Crystal  Symmetry  Case  Method  Remark  Result
CGe$_{2}$Si$_{7}$  #160  -  PET-OMat-S (machine-learned potential)  -  G$_{Hill}$ 54.59 GPa; Young's modulus (Voigt–Reuss–Hill average) 135.3 GPa; elastic constant C$_{11}$ 152.2 GPa; elastic constant C$_{12}$ 50.08 GPa; elastic constant C$_{13}$ 44.26 GPa; elastic constant C$_{33}$ 201.7 GPa
Sn3S2Se4  C2/m  +1% biaxial strain in the (100) plane  r²SCAN+rVV10  -  theoretical minimum direct band gap 0.894 eV
Zn$_{4}$MgSe$_{5}$  #160  on the lattice of CdZn4Se5  PBE  -  m$_{e}$* 0.10 m_e
SbBN$_{2}$  #51  -  rVV10  -  E$_{f}$ 0.28 eV/atom
NbCuCs$_{2}$Se$_{4}$  #70  -  HSEsol  -  theoretical minimum direct band gap 2.868 eV
Ta2NbPO10  Pmm2  -  PBE  doubtful  orientationally averaged effective hole mass (harmonic average) 2.525 m_e
MoW$_{3}$S$_{4}$Se$_{4}$  #156  -1% biaxial strain in the (0001) plane  PBE+D3(BJ)  -  orientationally averaged effective hole mass (harmonic average) 0.818 m_e; elastic strain energy 3.344 meV/atom; half-trace of the in-plane stress tensor (compression negative) -2.743 GPa
ScBN$_{2}$  #160  -  MACE-MPA-0 (machine-learned potential)  -  cell volume per atom 10.2 Å3/atom
GaTlS$_{2}$  #140  on the lattice of TlGaSe2  r2SCAN  -  mean nearest-neighbour (NN) spacing 2.560 Å; average distance from the S site to its 2 nearest neighbors 2.337 Å
HfCoF$_{6}$  #225  -  r2SCAN  doubtful  average distance from the Hf site to its 6 nearest neighbors 1.999 Å
Ga$_{3}$InS$_{4}$  #156  +2% biaxial strain in the (0001) plane  r²SCAN+D3(BJ)  -  orientationally averaged effective hole mass (harmonic average) 0.427 m_e; elastic strain energy 6.948 meV/atom; half-trace of the in-plane stress tensor (compression negative) 2.464 GPa
CrNi$_{2}$P$_{2}$O$_{9}$  #45  -  PBE+U  -  E$_{f}$ -2.13 eV/atom
Mn2SnO4  Imma  -  r2SCAN  -  maximum atom-resolved spin moment 4.510 μB
Li2AgBi  F-43m  +1.5% uniaxial strain along [001], other dimensions held  LDA  -  theoretical band gap 0.00 eV
TaScBa$_{2}$O$_{6}$  #25  -1% biaxial strain in the (010) plane  MACE-MPA-0 (machine-learned potential)  -  elastic strain energy 2.723 meV/atom; half-trace of the in-plane stress tensor (compression negative) -2.630 GPa
Al$_{2}$CuNi  #123  -  PBE  -  elastic constant C$_{13}$ 121.0 GPa; elastic constant C$_{33}$ 162.8 GPa; elastic constant C$_{44}$ 106.2 GPa; ν$_{H}$ 0.305; longitudinal wave velocity of the polycrystalline aggregate 6.192 km s⁻¹; transverse sound velocity v$_{t}$ of the polycrystalline aggregate 3.281 km s⁻¹